Simulation summary

Calculations on ilmenite-type nickel titanium trioxide (-0.5% uniaxial strain along [0001]) with B3LYP (remark: not the ground state; doubtful: the step to a band edge, which was taken from another method's bands, may not hold here) yield a calculated energy band gap of 4.21 eV.
Calculations on Nb<sub>2</sub>ScSi (space group P4/mmm, tetragonal) (on the lattice of ScNb2Al) with HISS (remark: doubtful) yield an average electron speed at the Fermi level of 3.691 10⁵ m/s.
Calculations on GaIn<sub>2</sub>PSb<sub>2</sub> (space group I-4m2, tetragonal) with PBEsol yield a formation energy from the elements of -0.10 eV per atom.
Calculations on SrGeO<sub>2</sub> (space group Pmmn, orthorhombic) with DD-r2SCANH yield a calculated minimum direct band gap of 3.971 eV.